{"compound": "phosphoric acid", "space_group": "Cm, monoclinic", "method": "HSE06+D3", "remark": "doubtful: it relaxed to a cell whose proportions differ from the given one's by over 8%", "computed band gap Eg [eV]": 7.82}
{"compound": "Mg4WTe3O16", "space_group": "C2", "system": "-2% biaxial strain in the (001) plane", "method": "RS-DDH", "computed band gap Eg [eV]": 5.09}
{"compound": "Ni3Fe5", "space_group": "I4/mmm, tetragonal", "method": "PBEsol+SOC", "computed band gap Eg [eV]": 0.00}
{"compound": "Pt2MoSe3Te3", "space_group": "P3m1, trigonal", "method": "hybrid DFT (HSE06)", "computed band gap Eg [eV]": 0.00}
{"compound": "ordered Mo0.5W0.5N2", "space_group": "P-6m2, hexagonal", "system": "(11-20)-plane biaxial strain: +1%", "method": "DFT (PBEsol)", "computed band gap Eg [eV]": 0.99}
{"compound": "GaCuBeSe3", "space_group": "Cc, monoclinic", "method": "DFT (r2SCAN)", "computed band gap Eg [eV]": 1.32}
{"compound": "Zn3STe2", "space_group": "P3m1, trigonal", "system": "uniaxially strained by +1% along [1-100]", "method": "PBEsol+D3", "computed band gap Eg [eV]": 0.38}
{"compound": "C4H16Cl6N2Pt", "space_group": "Immm", "method": "optB88-vdW", "computed band gap Eg [eV]": 2.28}
{"compound": "HfGeSeTe3", "space_group": "Cmc21, orthorhombic", "method": "HSE06+D3(BJ)", "computed band gap Eg [eV]": 0.97}
{"compound": "Ni3Pd2CuSn2", "space_group": "Pm", "method": "hybrid DFT (HSE06)", "computed band gap Eg [eV]": 0.00}
{"compound": "BeMnO2", "space_group": "I-42d", "method": "hybrid DFT (HSE06)", "remark": "not the ground state", "computed band gap Eg [eV]": 2.91}
{"compound": "Al2TeO6", "space_group": "P-31m", "method": "hybrid DFT (HSE06)", "computed band gap Eg [eV]": 3.76}